According to r2SCAN, La3PtN (Pnma) has an E_f of -1.2 eV atom⁻¹.

According to r2SCAN, Sc2Ru3Al (Cmmm) has an electron occupation of the 3d subshell per scandium atom of 1.8, a centre of gravity of the occupied Sc 3d states with respect to the Fermi energy of -1.95 eV, an electron occupation of the 4d subshell per ruthenium atom of 7.6, a centre of gravity of the occupied Ru 4d states with respect to the Fermi energy of -1.78 eV, an electron occupation of the 3p subshell per aluminum atom of 2.1 and a centre of gravity of the occupied Al 3p states with respect to the Fermi energy of -3.01 eV.

According to r2SCAN+rVV10, C7H15NO5 (P21) has a minimum hydrogen–oxygen bond distance d_min of 0.97 Å, a minimum hydrogen–nitrogen bond distance d_min of 1.03 Å, a minimum carbon–hydrogen bond distance d_min of 1.09 Å and a minimum carbon–oxygen bond distance d_min of 1.26 Å.

At the HSE06 level, AuRhSnSe3 (Cmcm) shows a calculated E_g (with SOC) of 0.00 eV.

According to r2SCAN, Na2LiB5P2O14 (P21/m) has an electric field gradient V_zz at Li of -0.115 ×10²¹ V/m², a quadrupole asymmetry parameter for lithium of 0.15, an abs(C_Q) for Li of 0.112 MHz, a highest pure quadrupole resonance frequency of lithium of 0.056 MHz, an electric field gradient V_zz at P of -4.52 ×10²¹ V/m² and a quadrupole asymmetry parameter for phosphorus of 0.20.

At the r2SCAN+rVV10 shifted to the HSE06 gap level, CuC4ONH7Cl (C2/m) shows a direct absorption edge (α = 1 μm⁻¹) of 4.37 eV, a calculated optical absorption onset relative to E_g of 0.23 eV, a direct absorption edge (α = 10 μm⁻¹) of 4.64 eV, a coefficient of direct absorption for 589 nm light of 0.00 per μm and a maximum theoretical PV efficiency for a 0.5-micrometer-thick absorber (direct absorption only) of 0.0 %.

According to r2SCAN, AgScSeS (R3m) has a r2SCAN E_g w/o SOC of 1.34 eV.

According to r2SCAN, KZnGaF6 (Imma) has a mean Bader charge on potassium atoms of 0.94 e, a mean Bader charge on zinc atoms of 1.53 e, a mean Bader charge on gallium atoms of 2.21 e and a mean Bader charge on fluorine atoms of -0.78 e.

According to r2SCAN, BaSrIn2 (Pmm2) has a lightness (L*) of 80, a redness (a*) of -2, a CIELAB b* of -3 and a CIELAB chroma C* of 4.

At the r2SCAN level, Ca2Ni3Pt (R-3m) shows a logarithmic volume derivative of the magnetic moment of 5.91 and a bulk modulus (K) of 111 GPa.

At the r2SCAN level, La2Rh4SnP3 (P-4m2) shows an E_f of -1.0 eV atom⁻¹.

At the r2SCAN+U+rVV10 shifted to the HSE06 gap level, CrO(PO4) (P-1) shows a calculated optical absorption onset relative to E_g of 0.13 eV, a direct absorption edge (α = 10 μm⁻¹) of 1.94 eV and a maximum theoretical PV efficiency for a 0.5-micrometer-thick absorber (direct absorption only) of 22.2 %.

At the r2SCAN level, PrAlSi2 (P-3m1) (remark: 4f levels left out) shows a calculated energy gap of 0.0 eV.

At the r2SCAN with spin–orbit coupling level, LaAcS4 (Cm) shows a r2SCAN-calculated gap including spin-orbit effects of 2.33 eV.

According to r2SCAN, RhPd2Pt2 (R-3m) has a Rh 4d projected DOS at the Fermi level (states/eV per Rh atom) of 1.65, a Pd 4d projected DOS at the Fermi level (states/eV per Pd atom) of 1.38 and a Pt 5d projected DOS at the Fermi level (states/eV per Pt atom) of 1.20.

According to r2SCAN+U, CaCrF5 (C2/c) has a calculated energy gap of 3.4 eV.

At the r2SCAN level, Ni5ZnAl2 (I4/mmm) shows a mean atoms-in-molecules (AIM) basin volume for Ni of 13.7 Å^3, a mean atoms-in-molecules (AIM) basin volume for Zn of 11.0 Å^3 and a mean atoms-in-molecules (AIM) basin volume for Al of 5.4 Å^3.

At the r2SCAN level, HfTiMn2 (Fm-3m) shows a density of states at the Fermi level of 1.35 per eV per atom.

According to r2SCAN shifted to the HSE06 gap, TlHg3F7 (C2/m) has a principal index of refraction at λ = 589 nm with vibration direction 30° from c of 1.91, a 589 nm refractive index along an indicatrix axis inclined at 55° to a of 1.93 and a refractive index along the b axis at 589 nm of 1.95.

According to r2SCAN+U, NaPbMnO4 (Imma) has a net magnetization of 0.0 Bohr magnetons per atom.

According to r2SCAN, HfFeIr4Zn2 (P4/mmm) has a Hf magnetic moment of -0.05 μ_B, a Fe magnetic moment of 3.40 μ_B and an Ir magnetic moment of 0.26 μ_B.

According to HSE06, RbNaOs2O8 (C2/m) has a calculated energy gap of 1.5 eV.

At the r2SCAN+rVV10 level, LiCaBi (Pnma) shows an abs(C_Q) for Ca of 0.902 MHz, a highest pure quadrupole resonance frequency of calcium of 0.191 MHz, an electric field gradient V_zz at Bi of 11.1 ×10²¹ V/m², a quadrupole asymmetry parameter for bismuth of 0.12, an abs(C_Q) for Bi of 114 MHz and a highest pure quadrupole resonance frequency of bismuth of 18.9 MHz.

At the r2SCAN+rVV10 level, Sr3La2Pt4Zn2 (P-3m1) shows an optical absorption per unit volume of a small spherical particle in water between 400 and 700 nm of 29 μm²/μm³ and an optical absorption per unit volume of a small spherical particle in water between 700 and 1350 nm of 7.4 μm²/μm³.